Simulation summary

hafnium titanium oxide Hf$_{3}$TiO$_{8}$ (Pm, monoclinic), Zr dopant on a Hf site (site 3 of 3), 1/12 substitution by GGA-PBEsol -> calculated widest band gap in the vicinity of the Fermi level 2.292 eV, calculated energy gap between occupied and unoccupied states 2.292 eV
cubic inverse perovskite Ca$_{3}$GeO, Sc dopant on a Ca site, 1/24 substitution by r2SCAN meta-GGA (remark: doubtful) -> net μ$_{spin}$ per cell 0.498 Bohr magnetons, highest spin moment of any atom 0.264 Bohr magnetons
nickel zinc nitride Ni$_{6}$Zn$_{2}$N (P4/mmm, tetragonal), Mg dopant on a Zn site, 1/8 substitution by MACE-MPA-0 (machine-learned potential) -> substitution energy -0.13 eV
Pd$_{2}$Ni intermetallic (C2/m, monoclinic) by GGA-PBEsol -> density of states within about 0.2 eV of the Fermi energy 1.559 states/eV per atom, spin polarization ratio near the Fermi energy -69.45 %, G$_{H}$ 53.90 GPa, Young's modulus (Voigt–Reuss–Hill average) 148.6 GPa, highest spin moment of any atom 0.897 Bohr magnetons, Voigt-Reuss-Hill Poisson ratio ν$_{VRH}$ 0.378
scandium bismuth telluride Sc$_{2}$BiTe (R-3m, rhombohedral), (11-20) slab, thickness t = 6.2 Å by r2SCAN meta-GGA -> work function φ 3.66 eV
La$_{2}$Rh$_{3}$CuGa$_{4}$ intermetallic (P-4m2, tetragonal), Pt dopant on a Rh site (4-fold site), with 8.33% platinum by GGA-PBEsol -> density of states within about 0.4 eV of the Fermi energy 0.699 states/eV per atom
YScTa$_{2}$Ir$_{4}$Sb$_{3}$P (Pm, monoclinic) by GGA-PBEsol -> volume 19.9 Å³ per atom
Ti$_{2}$In$_{2}$AgAl$_{3}$ intermetallic (Pmmm, orthorhombic) by PBEsol+DMFT -> max. long-lived d moment (PM state) 0.148 Bohr magnetons, highest instantaneous on-site magnetic moment of the d electrons 1.677 Bohr magnetons, mass enhancement factor 1.167
ScMnRuSi2 (I-4m2), (100) surface, 7.7 Å film by HSE06 hybrid DFT -> magnetic moment per atom 0.65 μB/atom
SrCo$_{2}$Ga$_{2}$ intermetallic (I4/mmm, tetragonal), (100) slab, thickness t = 4.1 Å by r2SCAN meta-GGA -> density of states within about 0.2 eV of the Fermi energy 0.522 states/eV per atom, highest spin moment of any atom 1.807 Bohr magnetons
Ruddlesden–Popper NaLaTiO$_{4}$ by HSE12s -> calculated minimum direct band gap 4.774 eV
tin molybdenum oxide SnMoO$_{4}$ (I4$_{1}$md, tetragonal) by PET-OMat-S (machine-learned potential) (remark: not the ground state) -> single-crystal elastic constant C44 54.73 GPa, Voigt-Reuss-Hill Poisson ratio ν$_{VRH}$ 0.331, longitudinal sound velocity v$_{l}$ (polycrystalline) 6.826 km s⁻¹, polycrystalline shear wave velocity 3.433 km s⁻¹, Debye temperature Θ$_{D}$ from the average sound velocity 496.8 K
thallium manganese tin chloride Tl$_{2}$MnSnCl$_{6}$ (R-3, rhombohedral), (11-20) slab, thickness t = 11.1 Å by BEEF-vdW (remark: not the ground state) -> highest spin moment of any atom 4.415 Bohr magnetons
SrB$_{2}$PtO$_{6}$ (R-3, rhombohedral), Al dopant on a B site, 1/8 substitution by HSE06 hybrid DFT -> calculated widest band gap in the vicinity of the Fermi level 3.703 eV, calculated energy gap between occupied and unoccupied states 3.703 eV
Ti2V2W3 (R-3m), neutral Ti vacancy, 28-atom cell, from the pure elements by r2SCAN+rVV10 -> energy of formation 3.13 eV
Co4PdAl5 (P4/mmm), (101) surface, 5.5 Å film by PBEsol+DMFT -> max. long-lived d moment (PM state) 1.444 Bohr magnetons, highest instantaneous on-site magnetic moment of the d electrons 1.761 Bohr magnetons
LuSi$_{2}$NbO$_{8}$ (I-4, tetragonal), neutral Nb-site vacancy, 48-site supercell by HSE06 hybrid DFT -> calculated widest band gap in the vicinity of the Fermi level 1.768 eV, calculated energy gap between occupied and unoccupied states 0.000 eV, net μ$_{spin}$ per cell 5 Bohr magnetons, highest spin moment of any atom 0.491 Bohr magnetons
In$_{3}$GaSe$_{2}$S$_{2}$ (Cm, monoclinic) by r2SCAN+D3(BJ)-ATM -> calculated widest band gap in the vicinity of the Fermi level 1.651 eV, calculated energy gap between occupied and unoccupied states 1.651 eV
Pt$_{3}$Cu intermetallic (R-3m, rhombohedral), (10-10) slab, thickness t = 6.3 Å by r2SCAN meta-GGA -> work function φ 5.55 eV
Ta$_{4}$NbW$_{11}$ intermetallic (P-4m2, tetragonal), neutral W-site vacancy (site 1 of 7), 32-site supercell, all Δμ = 0 relative to the elemental phases by GGA-PBEsol -> energy of formation 4.38 eV
NaCl-type InAs by HSE06 hybrid DFT -> density of states within about 0.4 eV of the Fermi energy 0.437 states/eV per atom
titanium niobium boride TiNb$_{2}$B$_{2}$ (P4/mbm, tetragonal), (100) slab, thickness t = 12.2 Å by PBEsol+DMFT -> max. long-lived d moment (PM state) 0.335 Bohr magnetons, highest instantaneous on-site magnetic moment of the d electrons 1.733 Bohr magnetons, mass enhancement factor 1.173
Hf$_{3}$Zr$_{3}$Fe$_{8}$In$_{2}$ intermetallic (Cm, monoclinic) by r2SCAN meta-GGA -> average distance from Hf to its 8 nearest neighbors 2.678 Å, average distance from Zr to its 8 nearest neighbors 2.706 Å
copper fluoride CuF$_{3}$ (P6$_{3}$22, hexagonal), Cd dopant on a Cu site, 1/6 substitution by PBEsol+DMFT -> max. long-lived d moment (PM state) 1.798 Bohr magnetons, highest instantaneous on-site magnetic moment of the d electrons 1.849 Bohr magnetons
MgHgZn$_{2}$Se$_{2}$S$_{2}$ (Cm, monoclinic) by vdW-DF-C09 -> energy of mixing ΔE$_{mix}$ (reference states: MgHgZn$_{2}$Se$_{4}$ and MgHgZn$_{2}$S$_{4}$, both in space group Cm) 3.311 meV per atom
barium vanadium nitride BaVN$_{3}$ (Cmcm, orthorhombic) by MS0 -> calculated bandgap energy 0.00 eV
Al$_{6}$N$_{3}$P$_{2}$As (Pm, monoclinic), neutral Al-site vacancy (site 6 of 6), 24-site supercell, all Δμ = 0 relative to the elemental phases by GGA-PBEsol -> energy of formation 2.54 eV
Ta$_{4}$SeS$_{11}$ (Pm, monoclinic) by PET-OMat-S (machine-learned potential) (remark: doubtful: it includes the strain energy of another functional's geometry) -> E$_{form}$ -0.78 eV/atom
Y$_{6}$Ru$_{5}$Ag intermetallic, slab model of the (001) surface, ~7 Å thick ({110} of the parent cubic lattice) by HISS -> density of states within about 0.2 eV of the Fermi energy 0.635 states/eV per atom
Pb$_{7}$SnS$_{4}$Se$_{4}$ (P2/m, monoclinic), neutral Se-on-S antisite defect (site 2 of 3), 32-site supercell by GGA-PBEsol -> calculated energy gap between occupied and unoccupied states 0.021 eV
beryllium zinc telluride BeZn$_{3}$Te$_{4}$ (P-4m2, tetragonal), Se dopant on a Te site (next to 2 Be and 2 Zn), 1/16 substitution by r2SCAN meta-GGA -> substitution energy -0.47 eV
Sr$_{2}$PAt (R-3m, rhombohedral) by GGA-PBEsol -> G$_{H}$ 18.72 GPa, Young's modulus (Voigt–Reuss–Hill average) 46.74 GPa, single-crystal elastic constant C11 61.70 GPa, single-crystal elastic constant C12 17.51 GPa, single-crystal elastic constant C13 18.85 GPa, single-crystal elastic constant C33 46.92 GPa